Simulation summary

Crystal  Symmetry  System  Theory  Remark  Result
Co2Ni3Ag  P4/mmm  -  GGA-PBEsol  without LO-TO splitting  top optical phonon 279 cm-1
InGa4P2As3  R3m  -  GFN1-xTB (tight binding)  -  lowest optical phonon at the zone centre (negative if imaginary) 31.96 cm⁻¹
BeCu2GeTe4  I-42m  on the lattice of BeCu2SiTe4  HSE  doubtful  calculated band gap 0.4 eV
MgLaSn  I4/mmm, tetragonal  -  r²SCAN  -  density of states within about 0.2 eV of the Fermi level 0.476 states/eV per atom; shear modulus (Hill average) 35.65 GPa; Young's modulus (Hill average) 87.49 GPa; elastic constant C11 99.13 GPa; elastic constant C12 46.68 GPa; elastic constant C13 20.25 GPa
PtPdNi2Si2  P4mm, tetragonal  -  rMS-RPBEl  -  density of states within about 0.2 eV of the Fermi level 0.154 states/eV per atom
CdHfN2  I-42d, tetragonal  -  MACE-MPA-0+D3(BJ) (machine-learned potential)  -  elastic constant C44 59.44 GPa; Poisson's ratio (Hill average) 0.354; longitudinal speed of sound in a polycrystal 4.612 km/s; transverse speed of sound in a polycrystal 2.194 km/s; elastic Debye temperature 295.1 K
Hf2Pt2Se7Te  P3m1  -  r2SCAN+rVV10  -  lowest optical phonon at the zone centre (negative if imaginary) 16.02 cm⁻¹
Y2LuAuZn2  P-3m1, trigonal  -  HSE12  -  calculated band gap 0.0 eV
Hf2Zr2Se7Te  Pm, monoclinic  -  SG4  doubtful: it includes the strain energy of another functional's geometry  energy of formation -1.3 eV/atom
Ti2PtPd  Cmmm, orthorhombic  -  PET-MAD-S 1.6 (machine-learned potential)  -  lowest optical phonon at the zone centre (negative if imaginary) 103.1 cm⁻¹
VRhSb  F-43m  at 2.5 GPa  MACE-MPA-0 (machine-learned potential)  -  lowest optical phonon at the zone centre (negative if imaginary) 151.8 cm⁻¹
ZrZnCu  P-6m2  -  HSE  -  density of states within about 0.2 eV of the Fermi level 0.524 states/eV per atom; mean Fermi velocity 4.622 10⁵ m/s